| Formula | Space group | Case | Theory | Result |
|---|---|---|---|---|
| CNNbZr | P4/mmm, #123 | +1% biaxial strain in the (001) plane | DFT-PBEsol | ε$_{zz}$ (z normal to the (001) plane) -0.294 % |
| ordered Ti$_{5}$Ge$_{2.5}$Si$_{0.5}$ | Amm2, #38 | +2% biaxial strain in the (100) plane | PET-OMAD-S (machine-learned potential) | total energy per atom referenced to zero strain 12.41 meV per atom; average in-plane stress (tensile positive) 6.203 GPa |